At the LDA level, Ge$_4$SSe$_2$Te in Pm (under uniaxial strain of -1% in the [010] direction) (remark: doubtful) shows a CBM effective mass of 0.24 m_0.
According to PBE, NbMo$_3$ in Pm$\bar{3}$m has a DOS within ~0.2 eV of E$_F$ of 1.586 states/eV per atom and a ⟨v$_F$⟩ of 3.578 10⁵ m/s.